Crystal & Space group & Case & Method & Remark & Result \\
\hline
NaBC(11-20) surface & No. 194 & 8.4 Å film & HSE06 hybrid DFT & - & mean distance to the nearest neighbour 1.856 Å; distance between the film's outermost nuclei 8.410 Å; shortest distance between two atoms 1.408 Å \\
NiTeS & No. 156 & two-dimensional crystal, 2 layers & LDA (VWN) & - & density of states within about 0.2 eV of the Fermi level 0.500 states/eV per atom \\
intermetallic NiCu$_2$AgAl & No. 6 & - & GGA-PBEsol & - & volume 13.0 Å³ per atom \\
ScInO3 & R-3 & - & AM05 & - & volume 13.3 Å³ per atom \\
SrZnB$_2$O$_5$ & No. 5 & Ar$_{\mathrm{i}}^{0}$, 27-atom cell, from the pure elements & MACE-MPA-0 (machine-learned potential) & - & formation energy 2.32 eV \\
Nb2MoWS6Se2 & P1 & - & PBEsol+DMFT & - & largest lasting moment of a d shell in the paramagnet 0.131 μB; largest instantaneous moment of a d shell 1.749 μB; mass enhancement of the quasiparticles 1.086 \\
Sr$_2$NiPt$_3$SiGe$_3$ & No. 115 & - & r2SCAN meta-GGA & - & density of states within about 0.4 eV of the Fermi level 0.494 states/eV per atom; energy of mixing from Sr2NiPt3Si4 and Sr2NiPt3Ge4 in the P-4m2 structure 0.825 meV/atom \\
intermetallic CaMgBi(100) surface & No. 139 & 6.8 Å film & HSE06 hybrid DFT & doubtful: this k-mesh is coarse for a metal & work function 3.46 eV \\
Cu2ZrF8 & I422 & - & EV93 & - & net magnetic moment 0.18 μB per atom \\
intermetallic Y$_5$Ir$_4$In & No. 123 & Va$_{\mathrm{Y}}^{0}$ (4-fold site), 40-atom cell, from the pure elements & r2SCAN+SOC & doubtful: it includes the strain energy of another functional's geometry & formation energy 3.33 eV \\
Nb$_4$Pd$_8$TlInGa$_2$ & No. 69 & - & PET-MAD-S 1.6 (machine-learned potential) & - & bulk modulus 134 GPa \\
CaNiF$_6$ (calcium nickel fluoride) & No. 148 & Cl$_{\mathrm{F}}$, 1 in 24 & vdW-DF-cx & doubtful: it includes the strain energy of another functional's geometry & substitution energy 1.73 eV \\
intermetallic Fe$_2$Ir$_2$Rh$_2$Pt$_3$ & No. 8 & - & DFT-LDA & not the ground state & density of states within about 0.4 eV of the Fermi level 1.250 states/eV per atom; spin polarisation near the Fermi level 3.35 %; largest spin moment on one atom 2.532 μB \\
Li$_9$BiSb$_2$ (lithium bismuth antimonide) & No. 71 & (001) surface plane, 13.9 Å film & DFT-LDA & - & calculated band gap 0.85 eV \\
YMoN$_3$ (yttrium molybdenum nitride) & No. 40 & - & HSE06 hybrid DFT & - & calculated band gap 2.02 eV \\
BeP2 & P21/c & (001) surface, 3.4 Å film & HLE17 & - & electron affinity 5.65 eV \\
intermetallic Ba$_2$Cu$_4$Zn$_5$(001) surface & No. 12 & 18.7 Å film & r2SCAN meta-GGA & - & mean distance to the nearest neighbour 2.582 Å; distance between the film's outermost nuclei 17.97 Å; shortest distance between two atoms 2.309 Å \\
intermetallic ScAu$_4$Zn$_2$Al & No. 166 & Au$_{\mathrm{Sc}}^{0}$, 32-atom cell & AM05 & - & density of states within about 0.4 eV of the Fermi level 0.345 states/eV per atom \\
Sc$_4$Ge$_2$O(100) surface & No. 139 & 10.3 Å film & DFT-LDA & doubtful: it includes the strain energy of another functional's geometry & surface energy 1.48 J/m² \\
CaCoOS & No. 36 & - & PBEsol+DMFT & - & largest lasting moment of a d shell in the paramagnet 2.782 μB; largest instantaneous moment of a d shell 2.826 μB \\
LaRhSiN & P4/nmm & - & r2SCAN meta-GGA & - & formation energy -1.41 eV per atom \\
intermetallic Ta$_3$Mo$_4$ & No. 139 & - & PET-MAD-S 1.6 (machine-learned potential) & - & shear modulus (Hill average) 87.24 GPa; Young's modulus (Hill average) 226.4 GPa; elastic constant C11 327.7 GPa; elastic constant C12 115.5 GPa; elastic constant C13 118.0 GPa; elastic constant C33 319.1 GPa \\
KAgRuF$_6$ (potassium silver ruthenium fluoride) & No. 149 & Ag$_{\mathrm{i}}^{0}$, 27-atom cell & r2SCAN+D3(BJ) & - & calculated widest gap near the Fermi level 0.575 eV; calculated gap between filled and empty levels 0.017 eV \\
InNiO$_3$ (indium nickel oxide) & No. 161 & (11-20) surface plane, 7.8 Å film & HISS & - & largest spin moment on one atom 1.117 μB \\